With BEEF-vdW on rev-vdW-DF2 geometries, we obtain for an ordered monolayer of the thiol C11H22S (R-SH → RS* + ½ H2, R = undec-10-enyl) on (110) face of bare tantalum (remark: not checked against measurements; a small difference, which magnifies errors) a reaction energy per added molecule (on going from 3.72 to 4.35 per nm², negative if favourable) of -3.2 eV and a reaction energy per added molecule (on going from 4.35 to 5.21 per nm², negative if favourable) of -0.8 eV.

With rev-vdW-DF2, we obtain for an ordered monolayer of the phosphonic acid C18H39O3P (R-PO(OH)2 → RPO3H* + H*, R = octadecyl, H* on a surface anion) on bare α-Al2O3(1-102) (remark: not checked against measurements; a small difference, which magnifies errors; at one density or more, protons moved, so the layer isn't quite the equation's product) a reaction energy per added molecule (on going from 2.74 to 4.11 per nm², negative if favourable) of -5.7 eV.

Calculations on an ordered monolayer of the amine C4H11N (R-NH2 → RNH2*, R = butyl) on adsorbate-free ZrN(100) with BEEF-vdW on rev-vdW-DF2 geometries (remark: not checked against measurements; a small difference, which magnifies errors) yield a reaction energy per added molecule (on going from 3.18 to 3.82 per nm², negative if favourable) of -0.5 eV and a reaction energy per added molecule (on going from 3.82 to 4.77 per nm², negative if favourable) of -1.1 eV.

Calculations on an ordered monolayer of the amine C6H7N (R-NH2 → RNH2*, R = phenyl) on (110) face of bare molybdenum with r2SCAN+rVV10 on rev-vdW-DF2 geometries (remark: not checked against measurements; a small difference, which magnifies errors) yield a reaction energy per added molecule (on going from 4.09 to 4.77 per nm², negative if favourable) of 0.4 eV.

Calculations on an ordered monolayer of the thiol C6H6S (R-SH → RS* + H*, R = phenyl, H* on a surface anion) on adsorbate-free MgO(100) with BEEF-vdW on rev-vdW-DF2 geometries (remark: not checked against measurements; a small difference, which magnifies errors; at one density or more, protons moved, so the layer isn't quite the equation's product) yield a reaction energy per added molecule (on going from 3.25 to 3.79 per nm², negative if favourable) of -0.8 eV and a reaction energy per added molecule (on going from 3.79 to 4.55 per nm², negative if favourable) of -0.1 eV.

With r2SCAN+rVV10 on rev-vdW-DF2 geometries, we obtain for an ordered monolayer of the alkyne C6H10 (Si-H* + R-C≡CH → Si-CH=CHR*, R = butyl) on H-terminated Si(110) (one H per surface Si atom) (remark: not checked against measurements; a small difference, which magnifies errors) a reaction energy per added molecule (on going from 3.19 to 4.79 per nm², negative if favourable) of -2.2 eV.

With optB88-vdW on rev-vdW-DF2 geometries, we obtain for an ordered monolayer of the thiol C4H10S (R-SH → RS* + H*, R = butyl, H* on a surface anion) on adsorbate-free GaN(10-10) (remark: not checked against measurements; a small difference, which magnifies errors) a reaction energy per added molecule (on going from 2.43 to 3.04 per nm², negative if favourable) of -3.2 eV and a reaction energy per added molecule (on going from 3.04 to 4.06 per nm², negative if favourable) of -3.0 eV.

Calculations on an ordered monolayer of the phosphonic acid C6H2F5O3P (R-PO(OH)2 → RPO3H* + H*, R = pentafluorophenyl, H* on a surface anion) on bare monoclinic ZrO2(-111) with rev-vdW-DF2 (remark: not checked against measurements; a small difference, which magnifies errors; at one density or more, protons moved, so the layer isn't quite the equation's product) yield a reaction energy per added molecule (on going from 2.25 to 3.38 per nm², negative if favourable) of -2.7 eV.

Calculations on an ordered monolayer of the phosphonic acid C10H6F17O3P (R-PO(OH)2 → RPO3H* + H*, R = 1H,1H,2H,2H-perfluorodecyl, H* on a surface anion) on bare GeO2(110) in the rutile structure with r2SCAN+rVV10 on rev-vdW-DF2 geometries (remark: not checked against measurements; sensitive to the slab's thickness; a small difference, which magnifies errors; at one density or more, protons moved, so the layer isn't quite the equation's product) yield a reaction energy per added molecule (on going from 2.24 to 2.80 per nm², negative if favourable) of -4.0 eV.

With optB88-vdW on rev-vdW-DF2 geometries, we obtain for an ordered monolayer of the carboxylic acid C9H18O2 (R-COOH → RCOO* + ½ H2, R = octyl) on (111) face of bare nickel (remark: not checked against measurements; a small difference, which magnifies errors) a reaction energy per added molecule (on going from 3.85 to 4.81 per nm², negative if favourable) of -2.0 eV and a reaction energy per added molecule (on going from 4.81 to 5.50 per nm², negative if favourable) of -1.3 eV.

With rev-vdW-DF2, we obtain for an ordered monolayer of the amine C4H11N (R-NH2 → RNH2*, R = butyl) on (110) face of bare copper (remark: not checked against measurements; a thicker slab binds a little more weakly; a small difference, which magnifies errors) a reaction energy per added molecule (on going from 3.72 to 4.46 per nm², negative if favourable) of -0.6 eV and a reaction energy per added molecule (on going from 4.46 to 5.58 per nm², negative if favourable) of -0.8 eV.

Calculations on an ordered monolayer of the sulfonic acid C6H6O3S (R-SO3H → RSO3* + ½ H2, R = phenyl) on bare Pt(111) with rev-vdW-DF2 (remark: not checked against measurements; a small difference, which magnifies errors; at one density or more, includes a rearrangement of the surface) yield a reaction energy per added molecule (on going from 3.75 to 4.28 per nm², negative if favourable) of -1.1 eV and a reaction energy per added molecule (on going from 4.28 to 5.00 per nm², negative if favourable) of -1.1 eV.